We ran r2SCAN on V_O with added H near the a-SiO2/a-InGaZnO4 interface (model 2) (a-InGaZnO4 side of interface 2, d = 1.3 Å) (remark: one site in one model; one charge is only metastable; the glass itself may hold the carrier; the passivant doesn't stay bonded at the defect; its depth differs with its charge; the same calculation in HSE06 missed its lab check) and found that its (+3/+1) charge transition level above the a-InGaZnO4 VBM is 2.15 eV.
We ran HISS on substitutional nitrogen (N_O) with additional hydrogen near the a-Al2O3/a-InGaZnO4 heterointerface (a-InGaZnO4 side of interface 1, d = 2.5 Å) (remark: one site in one model; a metastable level in HSE06; the glass itself may hold the carrier; the passivant doesn't stay bonded at the defect; includes a wider rearrangement of the stack; its depth differs with its charge; the same calculation in HSE06 missed its lab check) and found that its (+4/+3) charge transition level above the a-InGaZnO4 VBM is 2.83 eV.